PBEsol predicts that a neutral Ga vacancy in InGaAl2N4 (Pmm2) (32-atom cell) has a total magnetization of the cell of 3 Bohr magnetons and a highest spin magnetic moment among all atomic sites of 0.462 Bohr magnetons.
r2SCAN+rVV10 predicts that substitutional Pt on the Li site (Pt_Li) in tetragonal RbLiSe (P4/nmm) (substituted fraction x = 1/8) has a total magnetization of the cell of 1 Bohr magnetons and a highest spin magnetic moment among all atomic sites of 0.559 Bohr magnetons.
PBE predicts that substitutional Sb on the Pb site (Sb_Pb) in rhombohedral CaPbF₄ (R3̄m) (-1% biaxial strain in the (0001) plane (cubic {111}), 1 in 4 substituted) has a total magnetization of the cell of 1 Bohr magnetons and a highest spin magnetic moment among all atomic sites of 0.960 Bohr magnetons.
PBEsol gives neutral H at an interstitial site (Hᵢ) in rhombohedral TiSi₃C₄ (R3m) (32-atom host supercell) (remark: doubtful: the moment doesn't fit the electron count, so bands are partly filled on this k-mesh) a total magnetization of the cell of 0.868 Bohr magnetons and a highest spin magnetic moment among all atomic sites of 0.123 Bohr magnetons.
PBEsol predicts that a neutral Hg-site vacancy (V_Hg) in rhombohedral HgZnO₂ (R3m) (28-atom host supercell) has a total magnetization of the cell of 1.964 Bohr magnetons and a highest spin magnetic moment among all atomic sites of 0.218 Bohr magnetons.
PBEsol predicts that a neutral Ga-site vacancy (V_Ga) (site 1 of 2) in trigonal InGa₂Al₃N₆ (P3m1) (36-atom host supercell) (remark: doubtful: the moment doesn't fit the electron count, so bands are partly filled on this k-mesh) has a total magnetization of the cell of 2.124 Bohr magnetons and a highest spin magnetic moment among all atomic sites of 0.388 Bohr magnetons.
PBE predicts that a neutral Ge vacancy (site 4 of 5) in SiGe5N8 (Pm) (42-atom cell) has a total magnetization of the cell of 4 Bohr magnetons and a highest spin magnetic moment among all atomic sites of 0.636 Bohr magnetons.
PBEsol gives a neutral Mg vacancy (site 1 of 2) in Mg5ZnO6 (P31m) (36-atom cell) (remark: doubtful: the cell isn't fully relaxed) a total magnetization of the cell of 1.324 Bohr magnetons and a highest spin magnetic moment among all atomic sites of 0.303 Bohr magnetons.